Crystal; Symmetry; System; Method; Long-wave refractive index by independent particles; Long-wave birefringence by independent particles; experiment
Rb2ZnO2; Cmcm; gap: HSE06, wavelength: 589, thickness: 500; r2SCAN with independent particles and HSE06's gap, at long wavelengths; 1.76; 0.135; -
NbOCl2 (niobium(IV) oxychloride); Pmn21, No. 31; gap: HSE06, wavelength: 589, thickness: 500; r2SCAN with independent particles and HSE06's gap, at long wavelengths; 2.21; 0.479; -
Ba3CaMoO7; P21/m, No. 11; gap: G0W0, wavelength: 589, thickness: 500; r2SCAN with independent particles and G0W0's gap, at long wavelengths; 2.05; 0.024; -
Na2Ni3S4; Fmmm, No. 69; gap: HSE06, wavelength: 589, thickness: 500; r2SCAN with independent particles and HSE06's gap, at long wavelengths; 2.67; 0.078; -
PtRhSBr5; P-1; gap: HSE06, wavelength: 589, thickness: 500; r2SCAN+rVV10 with independent particles and HSE06's gap, at long wavelengths; 2.76; 0.293; -
nordenskiöldine (CaSn(BO3)2); -; gap: HSE06, wavelength: 589, thickness: 500; r2SCAN with independent particles and HSE06's gap, at long wavelengths; 1.72; 0.074; refractive index 1.66 (nordenskiöldine, dolomite type, at 589 nm, along c, natural mineral), size of the birefringence 0.118 (nordenskioldine)
Li2MgGeS4; P-42m, No. 111; gap: own, wavelength: 589, thickness: 500; r2SCAN with independent particles and r2SCAN's gap, at long wavelengths; 1.89; 0.049; -
LiPHF5; P1, No. 1; gap: HSE06, wavelength: 157, thickness: 500; r2SCAN with independent particles and HSE06's gap, at long wavelengths; 1.39; 0.010; -
NaNbTe2; P63/mmc; gap: HSE06, wavelength: 1064, thickness: 500; r2SCAN+rVV10 with independent particles and HSE06's gap, at long wavelengths; 3.65; 0.853; -
Ba2(O2)F2; C2/m, No. 12; gap: HSE06, wavelength: 589, thickness: 500; r2SCAN with independent particles and HSE06's gap, at long wavelengths; 1.65; 0.078; -
WOSCl; C2, No. 5; gap: HSE06, wavelength: 589, thickness: 500; r2SCAN+rVV10 with independent particles and HSE06's gap, at long wavelengths; 2.56; 0.234; -
Ge2SCl2; Cmcm, No. 63; gap: own, wavelength: 589, thickness: 500; r2SCAN with independent particles and r2SCAN's gap, at long wavelengths; 2.57; 1.197; -
Ga6S7; P-3m1, No. 164; gap: own, wavelength: 1550, thickness: 500; r2SCAN with independent particles and r2SCAN's gap, at long wavelengths; 2.54; 0.011; -
KSbO2; C2/c, No. 15; gap: HSE06, wavelength: 589, thickness: 500; r2SCAN with independent particles and HSE06's gap, at long wavelengths; 1.95; 0.191; -
K2NaPO4; I-4, No. 82; gap: HSE06, wavelength: 589, thickness: 500; r2SCAN+rVV10 with independent particles and HSE06's gap, at long wavelengths; 1.54; 0.001; -
Ag3VO4 (silver orthovanadate); R3c, No. 161; gap: HSE06, wavelength: 589, thickness: 500; r2SCAN with independent particles and HSE06's gap, at long wavelengths; 2.31; 0.027; -
LiBO2; I-42d; gap: HSE06, wavelength: 589, thickness: 500; r2SCAN with independent particles and HSE06's gap, at long wavelengths; 1.65; 0.009; -
SiS4; I41/amd, No. 141; gap: HSE06, wavelength: 589, thickness: 500; r2SCAN+rVV10 with independent particles and HSE06's gap, at long wavelengths; 2.14; 0.025; -
cubic dilithium sulfide; -; gap: HSE06, wavelength: 589, thickness: 500; r2SCAN with independent particles and HSE06's gap, at long wavelengths; 1.94; 0.000; -
Li3PO2S2; P21/c, No. 14; gap: G0W0, wavelength: 237, thickness: 500; r2SCAN+rVV10 with independent particles and G0W0's gap, at long wavelengths; 1.83; 0.120; -
K2CuP; Cmcm, No. 63; gap: own, wavelength: 589, thickness: 500; r2SCAN+rVV10 with independent particles and r2SCAN+rVV10's gap, at long wavelengths; 2.59; 0.496; -
Na16PdO7; Fm-3m, No. 225; gap: G0W0, wavelength: 589, thickness: 500; r2SCAN with independent particles and G0W0's gap, at long wavelengths; 1.91; 0.000; -
LuScW2N6; Pc, No. 7; gap: HSE06, wavelength: 800, thickness: 500; r2SCAN+rVV10 with independent particles and HSE06's gap, at long wavelengths; 3.37; 0.146; -
Li2SeCl6; P1, No. 1; gap: HSE06, wavelength: 589, thickness: 500; r2SCAN+rVV10 with independent particles and HSE06's gap, at long wavelengths; 2.15; 0.037; -